{"compound": "ZnGa2Po4", "space_group": "No. 40", "method": "DFT-HSE06", "calculated energy band gap [eV]": 0.18}
{"compound": "C22H24S4", "space_group": "P-1", "method": "GW (G0W0@PBE)", "calculated energy band gap [eV]": 3.41}
{"compound": "Hg3GeO4", "space_group": "No. 1", "method": "HSE06+D3(BJ)", "calculated energy band gap [eV]": 2.73}
{"compound": "PuOs2Ge2", "space_group": "I4/mmm", "method": "DFT-HSE06", "calculated energy band gap [eV]": 0.00}